We ran r2SCAN+rVV10 on Ca3InSb3 [Pnma] and found that its conduction-band effective mass is 0.27 m_0.
We ran r2SCAN+rVV10 on CrCu2S4 [P-42m] and found that its energy spacing of the two uppermost valence bands is 0.04 eV.
We ran DFT-r2SCAN on Ca6PN2 [C2/m] and found that its bulk modulus is 47 GPa.
When Zr3Hf4N8 [C2/m] is calculated with DFT-r2SCAN, the bulk modulus is 243 GPa.